We ran HSE06 (relaxed in HSE06) + transition-state theory with r²SCAN prefactors on oxygen vacancy in low-density amorphous InGaZnO4 (5.53 g/cm³) (model 6 (168 atoms/cell)) (remark: a learned potential made the glass; not checked against measurements) and found that its base-10 logarithm of the defect diffusivity in cm²/s at 100 °C in the +2 charge state is -19.5, its base-10 logarithm of the defect diffusivity in cm²/s at 200 °C in the +2 charge state is -15.7, its base-10 logarithm of the defect diffusivity in cm²/s at 300 °C in the +2 charge state is -13.3 and its base-10 logarithm of the defect diffusivity in cm²/s at 400 °C in the +2 charge state is -11.6.